Simulation summary

- tetragonal KRh₂Sb₂ in P4/nmm: r²SCAN+rVV10 lowest antisite pair formation energy 2.01 eV
- cubic OsTeS in P2₁3, elements: metals: r²SCAN+rVV10 lowest antisite pair formation energy 4.42 eV
- rhombohedral MnCu₄O₂ in R3̄, elements: metals: r²SCAN lowest antisite pair formation energy 0.84 eV
- monoclinic GdTiTaO₆ in P2₁/c, elements: metals: r²SCAN lowest antisite pair formation energy 0.15 eV
- SrBi4Ti4O15 in Cmc21, elements: metals: r²SCAN lowest antisite pair formation energy 0.07 eV
- orthorhombic Ta₃ZnN in Cmcm: r²SCAN lowest antisite pair formation energy 3.20 eV
- orthorhombic TcSb₂ in Pnnm, elements: metals: r²SCAN (remark: another defect is cheaper) lowest antisite pair formation energy 3.21 eV
- tetragonal Cs₂CuGaP₂ in P4₂/m, elements: metals: r²SCAN (remark: another defect is cheaper) lowest antisite pair formation energy 2.10 eV
- hexagonal YAl₃ in P6₃/mmc, elements: metals: r²SCAN lowest antisite pair formation energy 3.28 eV
- half-Heusler ThNiSn, elements: metals: r²SCAN (remark: another defect is cheaper) lowest antisite pair formation energy 4.38 eV
- tetragonal NaBaZrTaO₆ in P4/nmm, elements: metals: r²SCAN lowest antisite pair formation energy 0.13 eV
- ScNiAs in P-62m: r²SCAN lowest antisite pair formation energy 2.57 eV